Computed values

Q: What does r2SCAN+rVV10 give for monoclinic Sc2Te3 (C2/m)?
A: The per-axis rms displacement of Sc atoms from equilibrium at 298 K is 0.105 angstrom and the per-axis rms displacement of Te atoms from equilibrium at 298 K is 0.099 angstrom.

Q: What does r2SCAN+U+rVV10 give for Fe(H2PO4)2·2H2O (P21/c)?
A: The per-axis rms displacement of Fe atoms from equilibrium at 298 K is 0.095 angstrom, the per-axis rms displacement of H atoms from equilibrium at 298 K is 0.164 angstrom, the per-axis rms displacement of P atoms from equilibrium at 298 K is 0.098 angstrom and the per-axis rms displacement of O atoms from equilibrium at 298 K is 0.128 angstrom.

Q: What does r²SCAN give for MgCo6P4 (P-6m2)?
A: The per-axis rms displacement of Mg atoms from equilibrium at 298 K is 0.086 angstrom, the per-axis rms displacement of Co atoms from equilibrium at 298 K is 0.062 angstrom and the per-axis rms displacement of P atoms from equilibrium at 298 K is 0.060 angstrom.

Q: What does r²SCAN give for trigonal HfRh2Ba3O9 (P-3m1)?
A: The per-axis rms displacement of Ba atoms from equilibrium at 298 K is 0.073 angstrom, the per-axis rms displacement of Rh atoms from equilibrium at 298 K is 0.049 angstrom, the per-axis rms displacement of Hf atoms from equilibrium at 298 K is 0.053 angstrom and the per-axis rms displacement of O atoms from equilibrium at 298 K is 0.089 angstrom.

Task: estimate the r2SCAN+U result for orthorhombic TiNiZnO4 (Imma).
Answer: per-axis rms displacement of Zn atoms from equilibrium at 298 K 0.075 angstrom, per-axis rms displacement of Ni atoms from equilibrium at 298 K 0.067 angstrom, per-axis rms displacement of Ti atoms from equilibrium at 298 K 0.078 angstrom and per-axis rms displacement of O atoms from equilibrium at 298 K 0.071 angstrom

Task: estimate the r²SCAN result for Zn2TiO4 (Fd-3m).
Answer: per-axis rms displacement of Zn atoms from equilibrium at 298 K 0.078 angstrom, per-axis rms displacement of Ti atoms from equilibrium at 298 K 0.064 angstrom and per-axis rms displacement of O atoms from equilibrium at 298 K 0.080 angstrom

Q: What does r2SCAN+U give for monoclinic GaMnTeO6 (C2/c)?
A: The per-axis rms displacement of Mn atoms from equilibrium at 298 K is 0.064 angstrom, the per-axis rms displacement of Ga atoms from equilibrium at 298 K is 0.068 angstrom, the per-axis rms displacement of Te atoms from equilibrium at 298 K is 0.054 angstrom and the per-axis rms displacement of O atoms from equilibrium at 298 K is 0.072 angstrom.

Q: What does r²SCAN give for cubic SrN2O6 (Pa-3)?
A: The per-axis rms displacement of Sr atoms from equilibrium at 298 K is 0.118 angstrom, the per-axis rms displacement of N atoms from equilibrium at 298 K is 0.123 angstrom and the per-axis rms displacement of O atoms from equilibrium at 298 K is 0.149 angstrom.

Task: estimate the r2SCAN+rVV10 result for monoclinic GaAuSe2 (Cc).
Answer: per-axis rms displacement of Au atoms from equilibrium at 298 K 0.142 angstrom, per-axis rms displacement of Ga atoms from equilibrium at 298 K 0.115 angstrom and per-axis rms displacement of Se atoms from equilibrium at 298 K 0.113 angstrom

Task: estimate the r²SCAN result for α-MoNa2O4.
Answer: per-axis rms displacement of Na atoms from equilibrium at 298 K 0.109 angstrom, per-axis rms displacement of Mo atoms from equilibrium at 298 K 0.080 angstrom and per-axis rms displacement of O atoms from equilibrium at 298 K 0.103 angstrom

Q: What does r²SCAN give for cuspidine (Ca4Si2O7F2)?
A: The per-axis rms displacement of Ca atoms from equilibrium at 298 K is 0.084 angstrom, the per-axis rms displacement of Si atoms from equilibrium at 298 K is 0.069 angstrom, the per-axis rms displacement of O atoms from equilibrium at 298 K is 0.102 angstrom and the per-axis rms displacement of F atoms from equilibrium at 298 K is 0.096 angstrom.

Task: estimate the r2SCAN+rVV10 result for orthorhombic ZnBa2P2 (Ibam).
Answer: per-axis rms displacement of Ba atoms from equilibrium at 298 K 0.110 angstrom, per-axis rms displacement of Zn atoms from equilibrium at 298 K 0.107 angstrom and per-axis rms displacement of P atoms from equilibrium at 298 K 0.103 angstrom